Calculated properties

r2SCAN+D3(BJ) gives Sb substituting for Po (6-fold site) in RaPo3 (space group P4/mbm) (1 in 24) (remark: doubtful: it includes the strain energy of another functional's geometry) a substitution energy of 1.03 eV.